compound, symmetry, functional, result
NaCs₂AsBr₆, "Fm3̄m, no. 225", r2SCAN+rVV10, normalized first moment of the occupied Br 4p projected density of states about the VBM -1.42 eV
TaTe₂Br₆, "P1̄, no. 2", r2SCAN+rVV10, normalized first moment of the occupied Br 4p projected density of states about the VBM -2.00 eV
HfCs₂SeS₂, "Cmcm, no. 63", r2SCAN+rVV10, normalized first moment of the occupied S 3p projected density of states about the VBM -1.88 eV
VHgTlCl₄, "P2₁/m, no. 11", r2SCAN+U+rVV10, normalized first moment of the occupied V 3d projected density of states about the VBM -2.41 eV; number of 3p electrons per chlorine atom in filled states 5.4; normalized first moment of the occupied Cl 3p projected density of states about the VBM -3.17 eV
NbCr₃Ag₂S₈, "P222₁, no. 17", r2SCAN, normalized first moment of the occupied S 3p projected density of states about the VBM -3.42 eV
CrSbI6, C2, r2SCAN+U+rVV10, normalized first moment of the occupied I 5p projected density of states about the VBM -2.13 eV
MnTlNaBr₄, "P2₁/m, no. 11", r2SCAN+U+rVV10, normalized first moment of the occupied Br 4p projected density of states about the VBM -1.64 eV
In₃Na₂KI₆, "C2/m, no. 12", r2SCAN+rVV10, normalized first moment of the occupied I 5p projected density of states about the VBM -2.19 eV